First-principles data

optB86b-vdW gives a bilayer of MoSiGeN4 (N-Ge-N-Mo-N-Si-N from the bottom) on WSi2N4 in AbBcBbA BcCaCcB stacking (stacking listed bottom to top, anions in uppercase, layers strained to a common in-plane lattice constant) (remark: not checked against measurements) an energy of the valence band top measured from the vacuum level above of -4.543 eV and an E_C − E_vac,top of -3.910 eV. harmonic transition-state theory on r2SCAN+rVV10//rev-vdW-DF2 predicts that H atom transfer from adsorbed CHNH₂ to the Al-terminated NiAl(100) surface, leaving CHNH* (remark: the same calculation in rev-vdW-DF2 missed its lab check on barriers) has a log10 of the forward rate coefficient in s⁻¹ at 200 °C of 4.3, a log10 of the forward rate coefficient in s⁻¹ at 300 °C of 5.8, a log10 of the forward rate coefficient in s⁻¹ at 400 °C of 7.0 and a log10 of the reverse rate constant in s⁻¹ at 300 °C, per site at unit coverages of -4.0. LAK on r2SCAN geometries gives an In atom (bonded to 6 O; to 5 O without the defect; 2.58 Å from the defect) at interstitial H (charge -1; as a hydroxyl; nearest metals Ga at 2.4 Å, Ga at 2.4 Å, Ga at 2.5 Å, In at 2.6 Å and Ga at 2.8 Å) in amorphous In-Ga-Zn oxide (In:Ga:Zn = 1:4:1) (remark: such values missed their lab check, which had only other elements; a learned potential made the glass; metals trap two of the electrons, and in HSE06 such forms are almost never as stable as charge +1; includes a lasting rearrangement of the glass) a nuclear quadrupole interaction constant C_Q(¹¹⁵In) of 183 MHz. DFT (r2SCAN) gives an O atom (bonded to 2 Ga and 1 Zn; 3.46 Å from the defect) at interstitial H (charge -1; as H on metal; nearest metals Ga at 1.6 Å, Zn at 1.8 Å, Ga at 2.9 Å, Ga at 3.2 Å and Zn at 3.2 Å) in amorphous Ga-Zn oxide (Ga:Zn = 2:1) (remark: such values missed their lab check; a learned potential made the glass; usually not the lowest form at this charge) a ¹⁷O quadrupolar coupling constant C_Q of 5.14 MHz and an EFG tensor asymmetry of 0.31. ωB97M-V//ωB97X-D3(BJ) predicts that the homogeneous gas reaction RhH(CO)₄ + O → Rh(CO)₄ + OH (abstraction by O) (remark: this method missed its lab check on activation energies; a lower saddle may exist) has a ΔH‡ (298 K, triplet path, vs. separated reactants) of -6.5 kJ mol⁻¹. B3LYP-D4/C-PCM gives the wet-etch step in which water cleaves the Zr-O bond of Zr(OSiH₃)₂(OH)-OSiH₃ (cluster model of Zr silicate) (neat H₂O, hydrolytic route, 3 added explicit H₂O) (remark: this method missed its lab check; the metal has fewer neighbors than in many solids, so may react far more easily than its film; the metal may hold too few waters; ωB97M-V's barriers on metals are below measured ones; forms with a further bridge, which can be much lower, were left out) a G(top) − G(bottom) at 25 °C for the two points that set the ωB97M-V barrier of 50.6 kJ mol⁻¹. HISS predicts that carbon on the lanthanum site in hexagonal La₂O₃ (total magnetic moment 0 μB for q = +1 and 1 μB for q = 0) (remark: one charge is never the lowest (negative U); such values missed their lab check) has a lattice relaxation energy in charge state +1, starting from the relaxed structure of charge state 0 of 1.16 eV, a mean number of phonons emitted (Huang–Rhys factor) on relaxing in charge state +1 from the charge 0 geometry of 39, a ħω_eff, charge state q = +1, along the +1/0 configuration coordinate of 25 meV and a ħω_eff, charge state q = 0, along the +1/0 configuration coordinate of 25 meV. LAK on r2SCAN geometries gives a Ga atom (bonded to 4 O at 1.82 to 1.90 Å) in amorphous In-Ga-Zn-O (In:Ga:Zn = 3:2:1) (defect-free quenched configuration #3) (remark: such values missed their lab check; a learned potential made the glass) a quadrupole interaction constant C_Q of the ⁷¹Ga nucleus of -20.7 MHz. r2SCAN molecular dynamics predicts that one impact of a neutral 50 eV Ar atom on clean (110)-oriented molybdenum surface (incidence angle 0° from the normal, aiming point displaced 0.1 Å from the centre of the widest gap between the outermost atoms, closest approach of the incident line 1.56 Å to one topmost Mo and 1.72 Å to another, substrate temperature 0 K) (remark: not checked against measurements; a longer run might end differently; one trajectory, not a mean) has a count of broken slab bonds among the remaining atoms after relaxation of 9 and a number of new slab bonds among the atoms that stay, after relaxing of 3. r2SCAN+rVV10 gives the reaction GeH4(g) + H* → GeH3* + H2(g) (exchange with a surface group; the molecule's H atom bonds to the surface group's H atom, and the rest of the molecule stays on the surface) at a surface N adatom on H-covered InN(0001) surface with (2×2) periodicity and N adatoms (surface cell area 1.30 nm²) (remark: not checked against measurements) a surface reaction barrier from the adsorbed reactant, E_act of 1.58 eV, a relative energy of the transition state (zero = separated reactants) of 1.24 eV, an activation energy of the reverse reaction starting from an intermediate of 2.24 eV and a ΔE‡_overall, largest rise from any state to a subsequent one, desorption step included of 1.58 eV. BEEF-vdW on rev-vdW-DF2 geometries gives an ordered monolayer of the alkyne C6H10 (R-C≡CH → RCC* + ½ H2, R = butyl) on bare (111)-oriented gold surface (remark: this kind of calculation missed its lab check; without the herringbone reconstruction) a SAM packing density with the lowest energy per adsorbate (3.92 vs 4.58 vs 5.49) of 3.92 molecules/nm². optB88-vdW//rev-vdW-DF2 predicts that the reaction Ir(EtCp)(chd)* → Ir(EtCp)* + chd* on Ir(211) precovered with 5.5 H per nm² (1.82 nm² cell, chd: 1,3-cyclohexadiene) (remark: the same calculation in rev-vdW-DF2 missed its lab check on clean surfaces' barriers; DFT didn't follow the whole path; the saddle is mainly another motion than the bond's breaking) has an apparent activation barrier, referenced to the gas-phase reactant of -1.94 eV.